At the DFT (r2SCAN) level, interstitial O in amorphous InGaZnO4 of low density (4.75 g/cm³) (charge 0, as a peroxide ion, with O bonded to Ga at 1.86 Å, and O bonded to Zn at 1.97 Å, In at 2.14 Å) (remark: a learned potential made the glass) shows an interatomic distance in the O–O bond of 1.481 Å, a highest harmonic LVM wavenumber of the defect in a rigid host of 872 cm-1 and an average net Bader charge on that O of -0.71 e. According to RPBE//r2SCAN+rVV10, the reaction SiHCl* → Si* + HCl(g) (elimination from an adsorbed fragment; the group's Cl leaves with one of its own H atoms) bridging the two atoms of one dimer (Si and Si) on otherwise bare Si(001)-(2×1) (cell cross-section 2.36 nm² parallel to the surface) (remark: not checked against measurements; its electronic state is in doubt; the path was followed in a higher electronic state; the products lie above the transition state; the saddle covers only part of the step) has a barrier height of 0.89 eV. According to harmonic transition-state theory on RPBE//rev-vdW-DF2, the decomposition of surface-bound MoO2F to surface-bound MoO2 and F on Mo(110) with 7.1 coadsorbed C atoms per nm² (1.12 nm² of surface per periodic cell) (remark: the surface itself rearranges; the layer rearranges into a higher form than its reference, and a lower one may exist; the layer has a lower arrangement that the search missed; the barrier may be too high, as the path starts above the reactants' lowest state; the search may have missed a lower arrangement of the layer; may include a further rebuilding of the surface; DFT didn't follow the whole path) has a log10(k_rev/s⁻¹) at 300 °C, per site at unit coverages of -4.4. According to DFT (PBEsol), the band of the twist of CH2 bonded to two C (mixed with the rock of CH3 bonded to C; bend of CH bonded to two C and Ru; one mode per cell) at the reacting site after the step O-H* + Ru(EtCp)(dmpd) → O-Ru(EtCp)* + Hdmpd (dmpd = 2,4-dimethylpentadienyl) on SiO2(101) (α-cristobalite, 4.9 single silanols/nm²) (cell covering 1.6 square nanometres) (remark: not checked against measurements; the product may have lower forms; rough, from few k-points) has a sum of the two in-plane components of the infrared intensity per cell of 3.0 km/mol. At the r2SCAN+rVV10 level, the reaction Al(CH3)3(g) → Al(CH3)2* + CH3* (dissociative adsorption; Al(CH3)2 goes to the P atom and CH3 to the Ga atom) at two bonded surface atoms (bare Ga and bare P) on bare GaP (110) surface (calculated in a cell of 1.25 square nanometers) (remark: not checked against measurements) shows a pre-reaction adsorption energy (negative = energetically favorable) of -1.33 eV and a reaction energy ΔE_r with respect to the isolated reactants of -1.51 eV. According to r2SCAN-D4/SMD//B3LYP-D4 with 12 explicit outer waters, the reaction between neutral NH2OH and the [Ag(H2O)4]⁺ cation in water that yields [Ag(NH2OH)(H2O)2]⁺ and releases 2 H2O (ligand, in any protonation state: hydroxylamine) (remark: the same calculation in ωB97M-V/SMD missed its lab check; the method's mean absolute error on like measurements is 1.9 log units) has a log₁₀ K_bind (25 °C) of 1.5. According to LAK on r2SCAN geometries, a Zn atom (neighbours O at 1.93, 2.00 and 2.03 Å; H at 1.60 Å; nearest metal Ga at 2.90 Å; 1.6 Å from the defect) at interstitial H (charge -1; as H on metal; nearest metals Zn at 1.6 Å, Zn at 1.9 Å, Ga at 2.2 Å, Ga at 3.0 Å and Ga at 3.1 Å) in amorphous ternary oxide containing gallium and zinc in a mole ratio of 1 to 1 (remark: such values missed their lab check; a learned potential made the glass; usually not the lowest form at this charge) has a ⁶⁷Zn quadrupolar coupling constant C_Q of -19.3 MHz and a η (EFG) of 0.86. According to r2SCAN ΔSCF on r2SCAN+rVV10 geometries, a Xe atom (bonded to W of the surface) of reacted XeF2 (split into Xe (on W) and 2 × F (on W)) on clean W(110) surface (at a coverage of 0.88/nm²) (remark: its lab check passed, but had no case like this; other products may be lower) has a Xe 3d5/2 core-electron binding energy (CEBE) from E_F on a scale anchored to one measured line of 670.20 eV. According to B3LYP-D4/C-PCM, the reaction intermediate for Si–O bond cleavage by OH⁻ in the SiO2 cluster model Si(OH)2F-OSiH3 in aqueous solution (no further explicit waters, etchant at 1 mol/L, associative path; at this point: adduct) has a Si(central)–O(leaving) bond length of 1.746 Å. According to PBE0-D3(BJ)//ωB97X-D3(BJ), the gas-phase dissociation Si(CH2Ph)(OMe)3 → Si(OMe)3 + CH2Ph (remark: not checked against measurements) has a bond strength (BDE, 0 K) of 3.46 eV. According to PW6B95-D3(BJ)//ωB97X-D3(BJ), the gas-phase reaction between GeCl4 and SiCl3 yielding GeCl3 and SiCl4 by abstraction (remark: the same calculation in ωB97M-V missed its lab check on activation energies) has an enthalpy of activation at 298 K (doublet pathway, from separated reactants) of 14.7 kJ mol⁻¹. At the r2SCAN+rVV10 level, the Wulff shape of α (corundum, R-3c) Al2O3 (with water at a chemical potential of -1.0 eV from a free molecule's energy at 0 K, built from the faces (0001), (01-12), (10-10), (11-20)) (remark: not checked against measurements) shows an area share of the (11-20) faces of 4.0 %, an area share of the (0001) faces of 6 %, an area share of the (01-12) faces of 73 % and an area share of the (10-10) faces of 17 %. According to DFT (LDA), wurtzite GaN with Zn on 4.17% of the cation sites and Hf on 4.17% of the cation sites (stress-free, one quasi-random Ga44Zn2Hf2N48 cell, single domain) (remark: not checked against measurements) has a 33 component of the piezoelectric stress tensor e of 0.91 C/m², a 31 component of the piezoelectric stress tensor e of -0.47 C/m², a 15 component of the piezoelectric stress tensor e of -0.31 C/m² and a piezoelectric stress constant e31,f of a clamped thin film of -0.73 C/m². According to ωB97M-V//ωB97X-D3(BJ), the gas-phase dissociative electron attachment e⁻ + GeMe3(SiCl3) → GeMe3⁻ + SiCl3 (remark: not checked against measurements) has a thermodynamic threshold energy at 0 K of 2.15 eV. At the PBEsol ΔSCF on r2SCAN geometries level, a B-on-N antisite defect in h-boron nitride [P63/mmc] (at the measured lattice, charge 0, atom: N with 3 B at 1.43 to 1.47 Å, 2.6 Å from the defect) (remark: such values missed their lab check) shows a binding-energy shift of the N 1s photoemission peak from its position in the defect-free material of -0.26 eV. At the HSE06 on r2SCAN geometries level, an O atom (bonded to 3 In and 1 Ga; 2.95 Å from the defect) at interstitial H (charge +1; as a hydroxyl; nearest metals In at 2.6 Å, Ga at 2.6 Å, In at 2.7 Å, Ga at 2.8 Å and In at 2.8 Å) in amorphous 2:1:1 indium-gallium-zinc oxide (remark: such values missed their lab check; a learned potential made the glass) shows an oxygen-17 quadrupolar coupling C_Q of -2.93 MHz. At the binary-encounter-Bethe (BEB) theory on Hartree-Fock orbitals with an ωB97M-V threshold level, gaseous InFBr (name: bromofluoroindium) (remark: not checked against measurements) shows an electron-impact total ionization cross section (TICS) at 10 eV of 0.0658 Å², an electron-impact total ionization cross section (TICS) at 12 eV of 0.364 Å², an electron-impact total ionization cross section (TICS) at 15 eV of 1.49 Å², an electron-impact total ionization cross section (TICS) at 20 eV of 3.39 Å², an electron-impact total ionization cross section (TICS) at 30 eV of 5.77 Å² and an electron-impact total ionization cross section (TICS) at 50 eV of 7.88 Å². According to hybrid DFT (HSE06), a Be atom occupying an Al lattice site in magnesium aluminate spinel [Fd-3m] (remark: a lower state may be missing; the host's gap may be too narrow; not checked against measurements) has a donor level (+/0) above E_v of 0.99 eV, a donor level (+/0) below E_c of 6.19 eV, an acceptor level (0/-) above E_v of 1.42 eV and an acceptor level (0/-) below E_c of 5.77 eV. At the rev-vdW-DF2//r2SCAN+rVV10 level, the reaction O-H* + RuO4 → O* and (RuO4·H)* on disordered RuO2 layer on Ru(0001), with 3.8 OH per nm² (a model of ruthenium's native oxide) (1.57 nm² cell) (remark: r2SCAN+rVV10 missed its lab check on barriers; its electronic state is in doubt; one patch of a glass that a learned potential made; other bonds change too) shows a transition-state energy referenced to the reactants at infinite separation of -0.75 eV. According to ωB97X-D3(BJ), the transition state of the gas-phase reaction HN(CH3)2 + SiCl(OSiH3)3 → HCl + Si(OSiH3)3(N(CH3)2) (singlet path, step 1 of 2; second reactant: a molecular model of a chloride; surface modeled: silica) has a H-N internuclear distance for the bond broken in going from reactants to products of 1.02 Å, a H-N Mayer bond order (bond broken by the reaction) of 0.91, a Si-Cl internuclear distance for the bond broken in going from reactants to products of 2.31 Å, a Si-Cl Mayer bond order (bond broken by the reaction) of 0.74, a r(H–Cl) for the bond made in the reaction of 2.30 Å and a Mayer bond order for the hydrogen–chlorine bond established in the course of the reaction of 0.06. At the B2GP-PLYP-D3(BJ)//ωB97X-D3(BJ) level, the gas-phase dissociative ionization e⁻ + InH(NEtMe) → InH⁺ + NEtMe + 2 e⁻ (remark: not checked against measurements) shows a thermodynamic threshold energy at 0 K of 9.06 eV. At the optB88-vdW//r2SCAN+rVV10 level, bis(2,4-dimethylpentadienyl)ruthenium adsorbed on clean Ru(0001) surface (cell footprint 1.01 nm²) (remark: not checked against measurements; crowded by its periodic images; the adsorbed molecule has a nearly broken bond) shows a ΔE_ads for the molecularly adsorbed state (negative = stable) of -2.71 eV. At the r2SCAN+rVV10 level, bare β-Mo2N(001) (remark: the surface is metastable, as it has a lower form) shows a WF of 3.79 eV. According to ωB97M(2)//PBE0-D3(BJ), the gas-phase reaction Rh(MeCp)(chd) → Rh(MeCp) + chd (chd: 1,3-cyclohexadiene) (remark: not checked against measurements) has a 298 K enthalpy of reaction of 377.6 kJ mol⁻¹. At the ωB97M-V//ωB97X-D3(BJ) level, the gas-phase dissociation SiH3CH2SiH2Me⁺ → CH3SiH2CH2SiH2⁺ (rearranged) + H (parent molecule: 1,3-disilabutane) (remark: not checked against measurements) shows a 0 K dissociation energy of 0.47 eV. According to a collision-limit estimate on ωB97M-V//PBE0-D3(BJ), the gas-phase reaction Ga(NMe2)(OiPr)2 → Ga(OiPr)2 + NMe2 (remark: not checked against measurements) has a log10 k_∞ (s⁻¹), upper bound, 200 °C of -14.0, a log10 k_∞ (s⁻¹), upper bound, 300 °C of -8.2 and a log10 k_∞ (s⁻¹), upper bound, 400 °C of -4.1. At the transition-state theory on optB88-vdW//r2SCAN+rVV10 level, the reaction OH* + aniline → NHPh* + H2O on hydroxylated wz-ZnO(0001) slab with a bridging OH surface density of 5.6 nm⁻² (1.08 nm² supercell, gas pressure 10 Pa) (remark: not checked against measurements; the polar slab has an unscreened field) shows an activation energy from the local Arrhenius slope for gaseous product desorption at 250 °C of 0.92 eV and a log10 of the desorption rate constant of the gaseous product in s⁻¹ at 250 °C of 7.6. According to PBE0-D3(BJ)//ωB97X-D3(BJ), the gas-phase dissociative ionization e⁻ + GaMe2(OCH2CF3) → GaMe(OCH2CF3) + CH3⁺ + 2 e⁻ (remark: not checked against measurements) has a thermodynamic threshold energy at 0 K of 13.11 eV. According to r2SCAN with semicore states, a Zn atom (bonded to 5 O at 1.93 to 2.34 Å) in amorphous ternary oxide containing indium and zinc in a mole ratio of 1 to 5 (no defects, quench #2) (remark: such values missed their lab check; a learned potential made the glass) has a ⁶⁷Zn quadrupolar coupling constant C_Q of -20.0 MHz. According to scalar-relativistic CCSD(T), an isolated neutral Na–Mn atom pair (lowest state found, E(AB) − E(A) − E(B)) (remark: not checked against measurements; less sure, as one determinant describes the pair poorly) has an E_int at R = 1.6 Å of 6.447 eV and an E_int at R = 1.8 Å of 3.845 eV. According to optB88-vdW//rev-vdW-DF2, the reaction SiCl3N(C(CH3)(NCH(CH3)2))(CH(CH3)2)* → SiCl2N(C(CH3)(NCH(CH3)2))(CH(CH3)2)* + Cl* on Co/Si-terminated CoSi(100) (remark: the same calculation in rev-vdW-DF2 missed its lab check) has an apparent activation energy relative to the gas-phase reactant of -0.55 eV. At the ωB97M-V//ωB97X-D3(BJ) level, gaseous Al(nPr)Cl (name: chloro(propyl)aluminium) shows an energy of the optimised cation relative to the vertically ionised molecule of -1.00 eV and an anion relaxation energy (E_relaxed − E_neutral geometry) of -0.42 eV.